crystal & symmetry & system & theory & result \\
\hline
YCoIn & C2/m, monoclinic & - & r2SCAN meta-GGA & near-Fermi-level density of states (DOS, window half-width ≈ 0.2 eV) 0.860 states/eV per atom; Voigt–Reuss–Hill shear modulus 27.54 GPa; aggregate Young's modulus Y (VRH) 74.20 GPa; Poisson's ratio (Voigt–Reuss–Hill average) 0.347; polycrystalline P-wave velocity 4.077 km/s; polycrystalline transverse sound velocity 1.972 km/s \\
ZrSn₂PtS₈ & P3m1, trigonal & +3% uniaxial strain along [1-100], other dimensions held & r2SCAN+rVV10 & average nearest-neighbor distance 2.528 angstrom; min. S–1NN distance 2.416 angstrom; maximum distance from S to its first-shell neighbors 2.607 angstrom \\